Calculated properties

We ran r²SCAN+U on double perovskite Ca₂FeTaO₆ and found that its log moment slope with log volume is 0.04 and its hydrostatic bulk modulus is 177 GPa.
We ran r²SCAN+U on MgGe₂VO₆ (#14) and found that its log moment slope with log volume is 0.17 and its hydrostatic bulk modulus is 121 GPa.
When La₆Si₂C (#14) is calculated with r²SCAN, the log moment slope with log volume is 1.21 and the hydrostatic bulk modulus is 35.2 GPa.
When TiPd₅Al₄ (#123) is calculated with r²SCAN, the log moment slope with log volume is 1.87 and the hydrostatic bulk modulus is 167 GPa.
We ran r²SCAN on Ti₄FeRu (#38) and found that its log moment slope with log volume is 5.65 and its hydrostatic bulk modulus is 146 GPa.
When MnCu₃ (#221) is calculated with r²SCAN, the log moment slope with log volume is 0.35 and the hydrostatic bulk modulus is 136 GPa.
When Ba8ZnSn2 (C2/m) is calculated with r²SCAN, the log moment slope with log volume is 0.56 and the hydrostatic bulk modulus is 14.7 GPa.
We ran r²SCAN on C15b Laves phase CaMgNi₄ and found that its log moment slope with log volume is 1.52 and its hydrostatic bulk modulus is 116 GPa.
We ran r²SCAN on Ta₄FeGa (#124) and found that its log moment slope with log volume is 2.45 and its hydrostatic bulk modulus is 202 GPa.
We ran r²SCAN on MgCoPd₆ (#123) and found that its log moment slope with log volume is 0.36 and its hydrostatic bulk modulus is 154 GPa.
We ran r²SCAN on Ti₃V₃Ir₂ (#155) and found that its log moment slope with log volume is 6.59 and its hydrostatic bulk modulus is 196 GPa.
We ran r²SCAN on Hf₂CrPt₉ (#123) and found that its log moment slope with log volume is 0.54 and its hydrostatic bulk modulus is 241 GPa.